Calculated properties

## zincblende silicon carbide, gold substituting for silicon, 3C polytype, charge -2, spin 1/2, about Cs symmetry, nucleus: Au with 4 C at 2.14 to 2.15 Å, part of the defect, 2.14 Å from the atom with the most spin
DD-PBE0 on HSE06 geometries results
remark: transition-metal guests' couplings missed their lab check; the orbital term is left out, and may be large
isotropic ¹⁹⁷Au hyperfine coupling a: -56.7 MHz
axial ¹⁹⁷Au hyperfine coupling b (A∥ = a + 2b): 19.2 MHz